r2SCAN+rVV10 run on triclinic barium hexafluoroantimonate (P-1) finished: calculated bandgap energy = 5.9 eV
LDA run on hexagonal IrMg2Si (P63/mmc) finished: net magnetic moment μ = 0.0 μ_B/atom
r2SCAN run on HfCoP (Pnma) finished: mean atomic volume = 13 Å³ per atom
r2SCAN, against HSE06's band edges run on monoclinic O9V2Zn4 (P21), N-on-O substitution (N_O) finished: classical capture barrier = 0.35 eV, acceptor-related emission peak energy = 1.20 eV
r2SCAN run on hexagonal Er2Sn4Zr3 (P63/mcm), (11-22) surface finished: WF = 3.9 eV
r2SCAN+U run on triclinic CoIn7O28V8 (P1) finished: mean atomic volume = 13 Å³ per atom
the study of doping limits (r2SCAN, against HSE06's band edges) run on defect chalcopyrite CdAl2Te4 (I-4) finished: depth of the n-type pinning level below the bottom of the conduction band = 0.43 eV, p-type pinning energy relative to the VBM = 0.49 eV, doping limit (lesser of n-type and p-type) = 0.43 eV
r2SCAN run on orthorhombic BiCu5Y12 (Immm) finished: maximum atomic magnetic moment μ_max = 0.03 μ_B, magnetization = 0.02 T, unsigned degree of spin polarisation at EF = 2 %
r2SCAN+rVV10 run on Cs3Hg2MnCl9 (P-3m1) finished: D_calc = 4.61 g/cm^3, decomposition energy (negative if stable) = 5 meV atom⁻¹, cohesive energy (E_coh) = 2.95 eV/atom
r2SCAN+rVV10 run on wurtzite CdTe (P63mc), interstitial Co finished: change in cell volume induced by one extra cobalt atom = 7.9 Å³, ΔM_tot of the cell on adding one Co atom = 1.12 μ_B
r2SCAN run on orthorhombic Si2Te (Cmcm) finished: net magnetic moment μ = 0.0 μ_B/atom
r2SCAN run on Ir3Cu (R-3m) finished: net magnetic moment μ = 0.0 μ_B/atom
r2SCAN run on tetragonal Ag2HgSe4Si (I-42m), (001) surface finished: ionisation energy = 5.1 eV
r2SCAN run on La2InH2 (I4/mmm), neutral La vacancy, La-rich finished: ΔEf = 3.1 eV
r2SCAN run on orthorhombic sodium niobate (Pna21) (remark: no self-trapped carrier was found) finished: electron self-trapping energy = 0.00 eV
an optimally tuned hybrid with spin-orbit coupling run on chalcopyrite copper aluminum diselenide finished: calculated bandgap energy = 2.6 eV; vs expt.: band gap = 2.67 eV (chalcopyrite, 298 K)
r2SCAN run on 6H-perovskite Ba3Ir2O9Zn finished: maximum atomic magnetic moment μ_max = 0.34 μ_B, magnetization = 0.00 T, energy by which FM order is favored over the best competing order = -17 meV per magnetic atom
r2SCAN run on triclinic S50Ta27 (P1) finished: maximum atomic magnetic moment μ_max = 0.21 μ_B, magnetization = 0.00 T, unsigned degree of spin polarisation at EF = 0.00 %, energy by which FM order is favored over the best competing order = -7 meV per magnetic atom
RPBE run on Cu2GaAlTe4 (I-4), (100) surface (remark: relaxed again to a volume 8% larger than its try's) finished: RPBE adsorption energy of H = -0.20 eV
r2SCAN run on hexagonal La4O13Si3Sr (P63) finished: formation enthalpy = -3.6 eV/atom
r2SCAN+rVV10 run on monoclinic GaSr2 (C2/m), (001) surface finished: surface formation energy = 0.4 J/m²
the RPA on a reaction (on r2SCAN's orbitals, with some energies from r2SCAN) run on rhombohedral iridium trioxide (R-3c), reaction: release_O2 (remark: from its rivals) finished: reaction energy for O2 release in the random phase approximation = -0.63 eV per molecule
HSE06 run on orthorhombic AsO4P (Pnma) finished: calculated direct band gap = 6.53 eV
RPBE run on monoclinic CuNbTe2 (P21/m), (010) surface, slab: large finished: OH adsorption energy (RPBE) = -0.745 eV